[r2SCAN+rVV10] Si(100)-(2×1) with two Cl per dimer, one on each dimer atom, methylsilane adsorbed, 1.18 nm² cell (remark: not checked against measurements): molecular adsorption energy (negative if bound) = -0.20 eV
[transition-state theory on rev-vdW-DF2//r2SCAN+rVV10] clean copper (111) surface, reaction [C2H5S]* + Ru(tmm)(CO)3 → [C2H5S]Ru(tmm)(CO)2* + CO (Ru(tmm)(CO)3 = tricarbonyl(trimethylenemethane)ruthenium) at a full inhibitor layer of ethanethiol (bound by EtSH → C2H5S* + ½ H2; 6.1 per nm²), 1.48 nm² cell, gas at 10 Pa (remark: not checked against measurements; an upper limit; from a constrained structure, not a true saddle; other bonds change too; the final products' energy is unknown; the true top may be higher; with estimated vibrations): log10 of the net rate per site in s⁻¹, ignoring competing reactions (150 °C) = -27.4, log10 of the net rate per site in s⁻¹, ignoring competing reactions (250 °C) = -22.2, log10 of the net rate per site in s⁻¹, ignoring competing reactions (350 °C) = -18.6
[r2SCAN + T-matrix and Boltzmann transport] rocksalt MgO, P at an interstitial site, charge +3, no free-carrier scattering, 1e20 defects/cm³ (remark: this method missed its lab check on dopants that give free carriers; the defect's scattering is probably a little low): mean phonon-defect scattering rate (2 THz) = 17 ns⁻¹, mean phonon-defect scattering rate (3 THz) = 94 ns⁻¹, mean phonon-defect scattering rate (4 THz) = 240 ns⁻¹, mean phonon-defect scattering rate (6 THz) = 450 ns⁻¹, mean phonon-defect scattering rate (8 THz) = 330 ns⁻¹, mean phonon-defect scattering rate (12 THz) = 340 ns⁻¹
[r2SCAN molecular dynamics] bare wurtzite ZnO(10-10), recoil ejection of O from the surface, kick along the outward normal to the O atom, which has 3 O-Zn bonds to the surface and is outermost, 1.34 nm² cell at 0 K, one trajectory after a recoil of 7.07 eV: force pulling the O back (at 5.95 fs) = 3.21 eV/Å, force pulling the O back (at 12.71 fs) = 4.47 eV/Å, force pulling the O back (at 19.88 fs) = 3.22 eV/Å, force pulling the O back (at 30.82 fs) = 1.32 eV/Å, force pulling the O back (at 43.82 fs) = 0.91 eV/Å, force pulling the O back (at 61.75 fs) = 0.49 eV/Å
[r2SCAN+rVV10] freestanding ZrO₂ membrane with (100) faces and 8 cation layers, derived from the tetragonal P42/nmc polymorph, indexed on a 3.6 × 3.6 × 5.2 Å cell, with 3 HF taken up on each face per 37 Å² cell (remark: not checked against measurements; it may have no barrier to the lower form; sensitive to the arrangement of H; only metastable): mean cation Bader charge in cation layer 7 (counted from the face with the higher vacuum level) = 2.70 e, mean cation Bader charge in cation layer 8 (counted from the face with the higher vacuum level) = 2.72 e
[PBEsol + Boltzmann transport with a constant mean free path] Pd₅As (C2/m), r2SCAN structure, axes a < b < c (remark: not checked against measurements): transverse orbital magnetoresistance Δρ/ρ (averaged over three axes, with field times mean free path at 100 T nm) = 2.1 %, transverse orbital magnetoresistance Δρ/ρ (averaged over three axes, with field times mean free path at 1000 T nm) = 49 %, longitudinal orbital magnetoresistance Δρ/ρ (averaged over three axes, with field times mean free path at 100 T nm) = 1.2 %, longitudinal orbital magnetoresistance Δρ/ρ (averaged over three axes, with field times mean free path at 1000 T nm) = 27 %
[DFT-r2SCAN] a-InGaZnO (In:Ga:Zn = 1:2:1), O atom (bonded to 1 In, 1 Ga and 1 Zn; to 2 In and 1 Ga without the defect; 2.75 Å from the defect) at an O vacancy holding two H (charge +2; as one H on metal and a hydroxyl; the missing O was bonded to 2 In, 1 Ga and 1 Zn; nearest metals Zn at 2.0 Å, Ga at 2.1 Å, In at 2.5 Å, In at 2.9 Å and Ga at 3.2 Å) (remark: such values missed their lab check; a learned potential made the glass): quadrupole coupling C_Q of ¹⁷O = 3.55 MHz, field-gradient asymmetry η = 0.38
[B2GP-PLYP-D3(BJ)//ωB97X-D3(BJ)] gas-phase dissociative electron attachment e⁻ + GeHMeCl2 → GeMeCl2 + H⁻ (remark: not checked against measurements): thermochemical threshold energy at 0 K = 2.84 eV
[r2SCAN+rVV10] sphalerite-type Al₀.₇₅Sc₀.₂₅N with 18.8% Mg occupancy of the cation sites and a compensating vacancy fraction of 6.25% on the N sites, stress-free, one quasi-random Al27Sc12Mg9N45 cell (remark: the same calculation in HSE06 missed its lab check): calculated band gap (counting any defect levels) = 1.4 eV
[DFT-r2SCAN] H at the coincidence interface of Mo(110) with N-terminated wurtzite AlN(000-1), substituting for Mo 1.9 Å from the interface plane, one solute atom per 0.84 nm², matched at 6:5 surface cells, rotated by 19.5°, AlN strained by 1.4% and -0.6% (remark: not checked against measurements; an idealized interface, with no sites tried inside the AlN; the solute relaxes over 1 Å off that site): segregation energy from an interstitial site in bulk Mo (negative if bound) = -0.26 eV
[HSE06 on r2SCAN+rVV10 geometries] vacuum-separated HfO₂ (110) slab containing 8 cation planes and constructed from the non-centrosymmetric orthorhombic structure (space group Pca2_1), polar axis c, at -1.5% biaxial strain, bare (remark: not checked against measurements): surface energy (mean of both faces, relative to the equally strained crystal) = 1.7 J/m2, energy relative to the bulk monoclinic (P21/c) phase without strain = 580.6 meV per cation, energy of the equally strained crystal that it was cut from relative to the bulk monoclinic (P21/c) phase without strain = 98.6 meV per cation, magnitude of the difference between its faces' vacuum levels = 0.00 eV
[transition-state theory on rev-vdW-DF2//r2SCAN+rVV10 (no better than guessing on published processes)] Si(100)-(2×1), with one H on each dimer atom versus amorphous SiO2 with 4.1 OH per nm², initial uptake of SiH3Cl with no inhibitor, precursor at 10 Pa (remark: this method missed its lab check on sticking probabilities; first steps on ideal surfaces, not a film's selectivity; one patch of a glass that a learned potential made; the slab has a lower form; this approach missed its lab check on selectivity): log10 of the uptake rate on H-terminated Si over that on SiO2 (400 °C) = -5.4, log10 of the uptake rate on H-terminated Si over that on SiO2 (500 °C) = -4.5, log10 of the uptake rate on H-terminated Si over that on SiO2 (600 °C) = -3.8
[B3LYP-D4/C-PCM] the first transition state in the aqueous cleavage of the Si-N bond of Si(NH2)2(OH)-NHSiH3 (a cluster model of silicon nitride) by acetic acid, 3 further explicit waters, etchant at 1 mol/L, associative path; at this point: Si-O forms: Si-N distance (bond to the leaving group) = 1.713 Å, magnitude of the imaginary frequency = 130 cm-1, Si-O distance (forming bond) = 2.373 Å, angle between the forming bond and the bond to the leaving group = 84 degrees
[r2SCAN+rVV10] Sc-doped rocksalt GaN with 58.3% of the cation sites substituted, stress-free, one quasi-random Sc28Ga20N48 cell (remark: this method missed its lab check): energy relative to the wurtzite phase = 30.3 meV per formula unit
[ωB97M-V//ωB97X-D3(BJ)] gaseous NbF4(NHMe), name: tetrafluoro(methylamido)niobium (remark: not checked against measurements; the ion is at best metastable): adiabatic ionization energy = 9.26 eV
[r2SCAN+rVV10] α-cristobalite SiO₂(101) with single silanols (one OH per surface Si) at 4.9 per nm², reaction O-MoCl4* + MeOH → O-MoCl3(OMe)* + HCl (co-reactant's ligand exchange; following O-H* + MoCl5 → O-MoCl4* + HCl; the grafted Mo is bonded to one O of the surface), 1.63 nm² cell (remark: the saddle may be that of another motion): zero-point correction to the activation barrier (from the adsorbed state) = -0.11 eV, zero-point correction to the transition-state energy (relative to the separated reactants) = -0.01 eV